First-principles data

r²SCAN gives hexagonal Hf2Mo3Ge (P6_3/mmc, No. 194) an energy of formation of -0.30 eV per atom.

derived from a calculation of effective masses (r2SCAN on HSE06+D3's structure, without spin-orbit coupling) predicts that monoclinic hafnium triselenide (P2_1/m, No. 11) has an electron mass in the lightest direction within the layers in r2SCAN of 0.12 mₑ and a ratio of the heaviest to the lightest electron mass within the layers in r2SCAN of 57.2.

r2SCAN+rVV10 predicts that NbBO4 (I41/amd) has a static permittivity of 16.5.

r2SCAN+rVV10, from the optical spectrum predicts that trigonal Y3H4Cl2 (P-3m1, No. 164) has a plasma energy of the free electrons of 2.21 eV.

r2SCAN+rVV10 predicts that cubic K8Li6Be6GeF30 (Pm-3, No. 200) has a volume of 15.9 Å³ per atom.

r²SCAN predicts that 2H-niobium disulfide has a width of the hyperbolic range of photon energy of 0.13 eV, a chroma C* of 15, a lightness L* of 59, a redness a* of 2, a yellowness b* of -15 and a least plasma energy over polarisations of 1.60 eV.

r2SCAN+rVV10 gives monoclinic W2O3Br4 (C2/m, No. 12) a net moment of 0.00 μB per atom.

r2SCAN, averaged at 300 K predicts that rhombohedral lutetium bromide (R-3, No. 148) has a mean hole mass of 1.41 mₑ.